DFT results

[r2SCAN ΔSCF on r2SCAN+rVV10 geometries] pristine p(2×2)-reconstructed Ge(100) with buckled dimers, Ge atom (in Cl2Ge; bonded to 2 Cl, and to Ge of the surface) of reacted GeCl4 (split into Cl2Ge (on Ge) and 2 × Cl (on Ge)), θ = 0.78 nm⁻² (remark: not checked against measurements; a 3p hole stands in for the 3d one; other products may be lower): initial-state component of the Ge 3d5/2 binding energy shift with respect to Ge coordinated by 4 Cl atoms in gaseous GeCl4 = -1.84 eV